Calculated properties

crystal	symmetry	functional	remark	result
γ-silver monoiodide	-	r2SCAN and r2SCAN+rVV10	signs depend on the cell's orientation	electronic part of the linear electro-optic coefficient r41 -1.02 pm/V
Ba2NiSi3	P-62m	r2SCAN	-	electrical resistivity along the a axis at room temperature 240 μΩ·cm; electrical resistivity along the c axis at room temperature 21 μΩ·cm